Calculated properties

r2SCAN gives vacancy-assisted copper migration in Ti$_{2}$N (space group P4$_{2}$/mnm) (substitutional on the Ti site, paired with V_Ti) (remark: not checked against measurements; activation energies built on it missed their lab check) a 3D migration barrier of 2.35 eV and a highest saddle-point energy for solute jumps, relative to the most stable solute–vacancy pair of 0.59 eV. DD-RSH-CAM gives a substitutional boron impurity at the selenium site in wurtzite CdSe (space group P6$_{3}$mc) (remark: a further charge may be stable) a highest stable charge state of 3 e and a lowest stable charge state of -1 e. r2SCAN ΔSCF on r2SCAN+rVV10 geometries predicts that a surface Si atom (bonded to 3 Si, and to Ru of the adsorbate; level with the adsorbate-free surface's top heavy atom) beside the adsorbed product of the step Si-H* + Ru(EtCp)(dmpd) → Si-Ru(EtCp)* + Hdmpd (dmpd = 2,4-dimethylpentadienyl) on Si(100)-(2×1), with one H on each dimer atom (coverage 0.85 per nm²) (remark: its lab check passed, but had no case like this; the product may have lower forms) has an E$_{B}$(Si 2p3/2) (adsorbate-free surface E$_{vac}$ = 0, calibrated to one experimental line) of 103.35 eV, a XPS chemical shift of Si 2p3/2 from the substrate component of -0.50 eV, a ΔBE_initial(Si 2p3/2) vs. substrate peak of -0.41 eV and a core-hole screening contribution to the Si 2p3/2 BE shift relative to the substrate signal of -0.09 eV. a mean-field microkinetic model on RPBE//rev-vdW-DF2 (worse than guessing on published processes) predicts that thermal ALD of Mo on Mo(110) from MoO2(acac)2, then NH3, then H2 (doses: 10 Pa for 2 s then 100 Pa for 10 s then 100 Pa for 10 s, with 5 s purges, acac: acetylacetonate) (remark: this model missed its lab check; the model has no sink for the precursor's carbon, so any that stays limits growth; no growth of Mo, with solid Mo2C favoured; that may be false, as this functional puts deposition too far uphill) has a net number of Mo atoms deposited per unit area per cycle at 300 °C of 0.00 atoms/nm². PBEsol predicts that ZrO$_{2}$ in the antipolar Pbca structure with a cation-site Ti doping level of 6.25% (in-plane cell vectors of the polar phase's (111) plane scaled by -3% biaxial strain, own orientation of lowest energy, one special quasi-random Zr$_{30}$Ti$_{2}$O$_{64}$ cell) (remark: not checked against measurements) has a smallest of the three pseudocubic lattice parameters of 4.964 Å, a median of the three pseudocubic lattice parameters of 5.000 Å and a longest cell edge in the pseudocubic setting of 5.177 Å. RPBE-D3//r2SCAN+rVV10 gives MoO$_{2}$Cl$_{2}$ adsorbate on non-crystalline InGaZnO$_{4}$ with an areal density of 6.9 OH groups per nm² (coverage 0.86 per nm², reacted: split into MoO2Cl (on O) and Cl (on Ga), 1 Mo-Cl bond opened) (remark: not checked against measurements; one small patch, and a learned potential made the glass; the surface is metastable, as it has a lower form; other products may be lower) a reactive adsorption energy relative to the gas-phase molecule (negative = exothermic) of -2.25 eV. r2SCAN predicts that B3-type AlN with Sc at 50% cation-site occupancy (zero pressure, one Al$_{24}$Sc$_{24}$N$_{48}$ SQS) (remark: not checked against measurements) has an energy relative to the wurtzite phase of 146.8 meV per formula unit. PBEsol gives O-deficient Y-doped monoclinic Hf$_{0.5}$Zr$_{0.5}$O$_{2}$ (P21/c), 6.25% of cations replaced by Y, 1.56% of O sites vacant to balance the dopant and 3.12% more vacant and uncompensated (zero pressure, one Hf$_{15}$Zr$_{15}$Y$_{2}$O$_{61}$ SQS) (remark: not checked against measurements; an electronic state is unsure) a smallest of the three pseudocubic lattice parameters of 5.136 Å, a median of the three pseudocubic lattice parameters of 5.200 Å and a longest cell edge in the pseudocubic setting of 5.291 Å.